When TaNb3N4 [R-3m, rhombohedral] (at 1.5 GPa) is calculated with r2SCAN, the volume is 10.7 Å³/atom.
When LuAlZrO5 [Amm2] (at 6 GPa) is calculated with r2SCAN, the volume is 12.7 Å³/atom.
We ran rVV10 on Ge2V2Te5 [P-3m1, trigonal] and found that its volume is 27.2 Å³/atom.
When Cd3Zn3S5Se [Cm, monoclinic] (+1% biaxial strain in the (001) plane) is calculated with Stillinger-Weber (force field), the volume is 23.1 Å³/atom.